Within r2SCAN meta-GGA, Zr2Pd2Ga3 (C2/m) is found to have a V/N of 17.1 A^3/atom. Within r2SCAN meta-GGA, tetragonal ZrPd<sub>6</sub>Zn (No. 123) is found to have a V/N of 15.3 A^3/atom. monoclinic PbCrF<sub>5</sub> (No. 15) was studied in r²SCAN+U, where its V/N equals 15.3 A^3/atom. LaIrPd (Imma) was studied in r2SCAN meta-GGA, where its V/N equals 19.3 A^3/atom. Within r2SCAN meta-GGA, tetragonal LaOsSi (No. 129) is found to have a V/N of 21.8 A^3/atom. tetragonal Zr<sub>5</sub>Pt (No. 123) was studied in r2SCAN meta-GGA, where its V/N equals 21.7 A^3/atom. Within r2SCAN meta-GGA, rhombohedral Ag<sub>2</sub>ZnSnCl<sub>6</sub> (No. 146) is found to have a V/N of 24.2 A^3/atom. the thallium samarium erbium selenide Tl₃Sm₂ErSe₆ (C2/m) was studied in r²SCAN+rVV10, where its V/N equals 29.0 A^3/atom. Within r2SCAN meta-GGA, orthorhombic In<sub>3</sub>O<sub>3</sub>N (No. 46) is found to have a V/N of 13.7 A^3/atom. Within r2SCAN meta-GGA, hexagonal MoRu<sub>2</sub> (No. 194) is found to have a V/N of 14.8 A^3/atom. rhombohedral Na<sub>3</sub>PO<sub>3</sub>Se (No. 161) was studied in r2SCAN meta-GGA, where its V/N equals 15.6 A^3/atom. Within r2SCAN meta-GGA, K3LaO3 (Imma) is found to have a V/N of 22.1 A^3/atom.